Calculated properties

Hf3Sc2C4O in R3m, No. 160 by MACE-MPA-0 (machine-learned potential) → Hill-averaged shear modulus GH 136.9 GPa, Young's modulus E in the Hill approximation 335.9 GPa, c11 412.4 GPa, c12 113.7 GPa, c13 110.4 GPa, c33 355.3 GPa